Simulation summary

HSE06 predicts that a substitutional chlorine impurity at the selenium site (site 1 of 3) in Bi<sub>2</sub>Y<sub>2</sub>Se<sub>3</sub>Te<sub>3</sub> (P1) (1 in 9) has a theoretical largest eigenvalue gap in the neighborhood of the Fermi level of 0.639 eV and a theoretical HOMO-LUMO energy gap ΔE<sub>HL</sub> of 0.000 eV.